First-principles data

wurtzite GaN (space group P63mc), B on Ga's site next to O on N's site, charge +1, atom: N with 1 B at 1.53 Å and 3 Ga at 2.03 Å, 1.5 Å from the defect / PBEsol ΔSCF on r2SCAN geometries (remark: such values missed their lab check) / E_B(N 1s) − E_B(N 1s, perfect crystal) 0.85 eV
m-hafnium oxide, (N_O + Sn_Hf) complex, charge -1, on the O site with 4 Hf at 2.14 to 2.25 Å, atom: N with 1 Sn at 2.06 Å, 3 Hf at 2.15 to 2.21 Å and 1 O at 2.57 Å, part of the defect / r2SCAN ΔSCF (remark: such values missed their lab check) / N 1s BE shift referenced to the nitrogen-on-oxygen defect with charge -1 0.35 eV / initial-state N 1s binding-energy shift with respect to the N_O defect with charge -1 0.43 eV / final-state component of the N 1s CLS (vs. N_O with q = -1) -0.08 eV